r2SCAN, for its lowest face predicts that BaSeF (space group C2/m) has a surface energy of 0.35 J/m² and an ionisation energy of the face of 4.34 eV.
r2SCAN, for its lowest face gives intermetallic BaMg3Hg2 (space group C2/m) a surface energy of 0.60 J/m² and a work function of 3.26 eV.
r2SCAN, for its lowest face predicts that intermetallic CuZnGa4 (space group I4/mcm) has a surface energy of 0.69 J/m² and a work function of 4.26 eV.